Computed values

## Y₃Ni₆Zn₅ in #71
r²SCANh results
E_form: -0.36 eV/atom

## AgMg₂GaTe₄ in #121
an optimally tuned hybrid (PBE-based) results
tuned fraction of short-range exact exchange: 36.8 %
WF spread Ω for the orbital used to tune the hybrid: 2.97 Å²

## zinc-blende HgSe in #216
r²SCAN+rVV10 results
elongation of the Wulff shape: 1
ECS flatness: 1
Wulff area fraction of the main facet family: 55 %
weighted surface energy of the Wulff shape: 0.27 J m-2
E_form (5 nm NP): -0.165 eV/atom
sphericity of the Wulff shape: 0.94

## PbSnTe₂ in #166, Coᵢ center
r²SCAN+rVV10, against HSE06's band edges results
donor depth below Ec: 0.12 eV
acceptor ionization energy: 0.62 eV
ionization energy of the deepest defect level, measured from the nearer band edge: 0.12 eV

## Sc₂InSe₄ in #12
r²SCAN+rVV10 results
density: 4.91 g cm⁻³
signed distance to the hull of all other phases (positive above): 68 meV atom⁻¹
E_coh: 4.66 eV/atom

## Ba3In2O6 in I4/mmm
hybrid DFT (HSE06) results
net spin moment: 0.00 μB per atom

## B2 NdZn
DFT (r2SCAN) results
remark: 4f moments left out
net spin moment: 0.00 μB per atom

## Cu₂SnSe₂S in #36
r²SCAN+rVV10 results
minimum site-exchange energy of two unlike atoms: 1.09 eV

## Rh₃BSb in #176
DFT (r2SCAN) results
E_form: -0.40 eV/atom

## Li₃Pd in #225, (331) facet
DFT (r2SCAN) results
specific surface energy: 0.71 J m-2

## La₄Pd₃Cu in #25
DFT (LDA) results
compression modulus: 73 GPa

## V₈GaC₄ in #12, Va_{C}⁰ center
DFT (r2SCAN) results
vacancy-induced Δμ_tot: 0.00 μB

## Y₂PS in #141
r²SCAN+rVV10 results
compression modulus: 97 GPa

## Fe₆CoSi in #123, double counting: fixed, kelvin: 600
r²SCAN+DMFT at 600 K with a fixed double counting results
magnetic-ion share of the DMFT DOS at the gap edge where that share is smaller (0 if gapless or if a wide band sets the gap): 0.00 %

## MgCdSi₂P₄ in #82
DFT (r2SCAN) results
E_form: -0.41 eV/atom

## ZnC2Se2O6F6 in R-3
HSE06+D3 results
computed energy gap: 5.71 eV